{"formula": "Bi4NiPd8Te6", "sg": "P3m1", "xc": "r²SCAN", "net spin moment [μ_B/atom]": 0.0}
{"formula": "Mn₂As", "sg": "P-43m", "xc": "r²SCAN", "mass density [g cm⁻³]": 6.37, "ΔE vs. competing phases [meV atom⁻¹]": 25, "cohesion energy [eV atom⁻¹]": 3.45, "DOS at E_F [per eV per atom]": 0.41}
{"formula": "MgHfGe₃O₉", "sg": "R-3", "xc": "r²SCAN", "G [GPa]": 122, "Young modulus [GPa]": 308}
{"formula": "NaBaBP₂", "sg": "Fmmm", "xc": "r²SCAN", "mass density [g cm⁻³]": 2.96, "ΔE vs. competing phases [meV atom⁻¹]": 137, "cohesion energy [eV atom⁻¹]": 3.86}
{"formula": "PdPt₅", "sg": "C2/m", "xc": "r²SCAN", "remark": "the magnetic order is undecided", "maximum on-site magnetic moment [μ_B]": 0.24, "magnetic polarization J [T]": 0.15, "magnitude of the spin polarisation P at the Fermi energy [%]": 17, "energy advantage of parallel spin alignment over the best alternative arrangement [meV per magnetic atom]": 0.0}
{"formula": "Ni3Pb2Si", "sg": "P63/mmc", "xc": "r²SCAN", "atomic volume [Å³/atom]": 18}
{"formula": "KIrPtGeAs", "sg": "Imm2", "xc": "r²SCAN", "ΔE_f [eV atom⁻¹]": -0.5}
{"formula": "Si2AsH4", "sg": "R-3", "case": "(14-50) surface", "xc": "r²SCAN", "surface energy [J m⁻²]": 0.2}
{"formula": "Mg2ZnBeTe4", "sg": "I-4", "xc": "r²SCAN", "ΔE_f [eV atom⁻¹]": -0.8}
{"formula": "PbSn(PO4)2", "sg": "P21/c", "xc": "r2SCAN+rVV10", "net spin moment [μ_B/atom]": 0.0}
{"formula": "Hf₂TiN", "sg": "Immm", "xc": "r²SCAN", "ΔE_f [eV atom⁻¹]": -1.0}
{"formula": "YCuTh₂O₅S", "sg": "P4/nmm", "xc": "r²SCAN", "ΔE_f [eV atom⁻¹]": -3.4}
{"formula": "NaLi₄Mg₄Zn₅BeAl₅Te₂₀", "sg": "P1", "xc": "r²SCAN", "mass density [g cm⁻³]": 4.33, "ΔE vs. competing phases [meV atom⁻¹]": 25, "cohesion energy [eV atom⁻¹]": 3.00}
{"formula": "Y5Ge4Se14", "sg": "P1", "xc": "r2SCAN+rVV10", "calculated direct gap E_g^dir [eV]": 0.97, "calculated SOC-corrected band gap [eV]": 0.82}
{"formula": "Cu₁₆Al₁₆Si₄O₄₁", "sg": "Cm", "xc": "r2SCAN+U+rVV10", "remark": "the magnetic order is undecided", "maximum on-site magnetic moment [μ_B]": 0.74, "magnetic polarization J [T]": 0.03, "magnitude of the spin polarisation P at the Fermi energy [%]": 100, "energy advantage of parallel spin alignment over the best alternative arrangement [meV per magnetic atom]": -1}
{"formula": "Na₂CuP", "sg": "Cmcm", "xc": "HSE", "calculated energy gap [eV]": 1.3}